Calculated properties

crystal  space group  functional  result
ordered Cs$_{0.5}$Rb$_{0.5}$HBrCl  C2, no. 5  HSE06  mean nearest-neighbor distance d$_{NN}$(Cl) 1.397 Å; mean nearest-neighbor distance d$_{NN}$(Br) 1.930 Å
Cs$_{2}$AgCuBr$_{3}$Cl$_{3}$  Fmm2, no. 42  r2SCAN  mean nearest-neighbor distance d$_{NN}$(Cl) 2.340 Å